At the ωB97X-D3(BJ) level, an intermediate of the gas-phase ligand exchange Mo(CH2CHCH2)Cp(CO)2 + AlCl3 → Mo(CH2CHCH2)Cl(CO)2 + AlCpCl2 (singlet, both breaking and forming bonds present) shows a Mo-C distance (bond that the reaction breaks) of 2.63 Å, a Mo-C Mayer bond order (bond that the reaction breaks) of 0.56, a Al-Cl distance (bond that the reaction breaks) of 2.18 Å, a Al-Cl Mayer bond order (bond that the reaction breaks) of 0.84, a Mo-Cl distance (bond that the reaction forms) of 2.58 Å and a Mo-Cl Mayer bond order (bond that the reaction forms) of 0.46.
At the r2SCAN+rVV10 level, a 4-atom Co nanocluster on Ru(0001) with O occupying 25% of the hcp hollows in a (2×2) superstructure (minimum-energy piled-up or vertical arrangement) (remark: the slab's magnetism may be an artefact) shows a shortest Co-Co distance within the cluster of 2.29 Å, a shortest distance to a surface O atom of 1.92 Å, a net Bader charge on the cluster of 1.21 e, a net Hirshfeld spin moment on the cluster of 8.4 μB and an adhesion energy against the free cluster frozen in this shape (positive if bound) of 8.27 eV.
At the r2SCAN + Boltzmann transport level, L12 Al3Lu(111) roughened by a half-monolayer strip of its own atoms between two straight steps (step separation ~15.3 Å, 180 Å² surface supercell) (remark: this method missed its lab check on pure metals) shows a diffuseness 1 - p of electron scattering (share of drift momentum lost, 0 if specular) of 0.670, an added resistivity times thickness per surface of a thick film (averaged over current directions) of 14.72 μΩ cm nm, an added resistivity times thickness per surface of a thick film (current along [10-1], parallel to the steps) of 11.79 μΩ cm nm and an added resistivity times thickness per surface of a thick film (current along [1-21], across the steps) of 17.62 μΩ cm nm.
According to r2SCAN+rVV10, the band of the twist of NH2 bonded to Hf and Si (mixed with the rock of NH2 bonded to Hf and Si; one mode per cell) at the reacting site after the step N-H* + Hf(NEtMe)4 → N-Hf(NEtMe)3* + HNEtMe on SiO$_{2}$(101) (α-cristobalite, 4.9 NH$_{2}$/nm²) (1.6 nm² per periodic cell) (remark: not checked against measurements; one of several forms of this termination; the product may have lower forms) has an infrared intensity (per cell, field normal to the surface) of 12 km/mol.
According to r2SCAN, the H-Cl pair ($\mathrm{H_{i}}$–$\mathrm{Cl_{O}}$) in sapphire (alumina) (charge 0, C1 symmetry, local vibrational mode: the highest of 3, an asymmetric Al-H-Al stretch) (remark: rough, as the stretch pulls hard on its neighbours) has an isotope shift of the harmonic wavenumber (D in place of the defect's H) of -727.7 cm-1 and a harmonic H/D wavenumber ratio (D in place of the defect's H) of 1.401.
At the harmonic transition-state theory on r2SCAN+rVV10//rev-vdW-DF2 level, the reaction Al(C2H5)2(Cp)* → Al(C2H5)(Cp)* + C2H5* on Al-terminated RuAl(100) (remark: the same calculation in rev-vdW-DF2 missed its lab check on barriers) shows a log10 of the forward rate constant in s⁻¹ (200 °C) of 4.1, a log10 of the forward rate constant in s⁻¹ (300 °C) of 5.7, a log10 of the forward rate constant in s⁻¹ (400 °C) of 6.8, a log10 of the backward rate constant in s⁻¹ (300 °C, per site at unit coverages) of 6.4 and a log10 of the reaction probability per collision from the gas (300 °C) of 0.0.
At the r2SCAN+rVV10 level, the reaction acetone → C3H5O* + H* (by C-H scission) on clean (110) facet of W (in-plane cell area 1.13 nm²) shows a C-H distance at the transition state (a bond that the reaction breaks) of 1.50 Å, a lower bound on the transition state's imaginary frequency of 965 cm-1 and a zero-point correction to the transition-state energy (relative to the separated reactants) of -0.12 eV.
According to DD-PBE0, V_O in a-In-Ga-Zn-O (In:Ga:Zn = 1:2:1) (structure 1, 171 atoms per cell) (remark: a learned potential made the glass; not checked against measurements) has a transition level below conduction band (+2/0, between each charge's most stable site) of 0.27 eV.